Calculations on lithium orthoantimonate (Li3SbO4) [I4/mmm] with r2SCAN (remark: doubtful: it includes the strain energy of another functional's geometry) yield a ΔEf of -2.04 eV atom⁻¹.
Calculations on AlInSc3N5 [C2/c] with PBE yield a ΔEf of -1.25 eV atom⁻¹.
Calculations on IrRu [P-6m2] with PBE yield a ΔEf of -0.02 eV atom⁻¹.
Calculations on wurtzite indium arsenide [P6_3mc] with PBE+D3 yield a ΔEf of -0.23 eV atom⁻¹. As measured, InAs (F-43m) has a formation enthalpy of -57.8 kJ/mol.
Calculations on ThSi [P63/mmc] (started as wurtzite) with MACE-MPA-0 (machine-learned potential) yield a ΔEf of -0.18 eV atom⁻¹. In the lab, ThSi (orthorhombic, Pnma) shows a formation enthalpy of -128 kJ/mol (298 K).
Calculations on ZnCd2SeTe2 [P3m1] with PBE yield a ΔEf of -0.45 eV atom⁻¹.
Calculations on VWSe4 [P-6m2] with r2SCAN (remark: doubtful: it includes the strain energy of another functional's geometry) yield a ΔEf of -0.71 eV atom⁻¹.
With LDA, we obtain for Hf2SrBaO6 [P4/mmm] (remark: doubtful: it includes the strain energy of another functional's geometry) a ΔEf of -3.82 eV atom⁻¹.